aluminum strontium niobium oxide (AlSr₂NbO₆) in P4/mmm / r²SCAN / density 5.392 g/cm³ / average nearest-neighbour interatomic distance 2.084 Å / lattice parameter a 3.932 Å / unit-cell edge length c 7.792 Å / average distance from the Sr site to its 2 nearest neighbors 2.597 Å
ordered MoS₀.₅Se₁.₅ in Pm / r2SCAN+rVV10 / density 6.172 g/cm³ / average nearest-neighbour interatomic distance 2.479 Å / lattice parameter a 5.927 Å / b lattice parameter 3.261 Å / unit-cell edge length c 6.415 Å / β (conventional cell) 90.07 °